Computed values

Q: What does HSE06 on r2SCAN+rVV10 geometries give for a perovskite SrTiO₃/LaAlO₃ (001) superlattice (alternating layers 2 and 2 cation planes thick, mechanically free) (remark: not checked against measurements)?
A: The energy of formation from the perovskites, 0.5 SrTiO₃ + 0.5 LaAlO₃ is 45.4 meV per formula unit.